Computed values

compound & space group & case & method & remark & result \\
\hline
Bi5SbS4Te5 & P3m1 & - & PET-OMat-S+D3(BJ) (machine-learned potential) & - & G$_{Hill}$ 18.09 GPa; Young's modulus (Voigt–Reuss–Hill average) 46.93 GPa; second-order elastic constant C$_{11}$ 71.61 GPa; second-order elastic constant C$_{12}$ 27.82 GPa; second-order elastic constant C$_{13}$ 27.50 GPa; second-order elastic constant C$_{33}$ 46.29 GPa \\
FeY & P6$_{3}$/mmc & - & PET-OMat-S (machine-learned potential) & without LO-TO splitting & highest-frequency Γ mode without LO–TO splitting 436 cm-1 \\
Zn4S3Te & R3m & at 2 GPa & DFT (PBEsol) & - & volume per atom 20.7 Å³ per atom \\
InCaI$_{3}$ & Cmcm & - & r2SCAN+rVV10 & - & volume per atom 38.7 Å³ per atom \\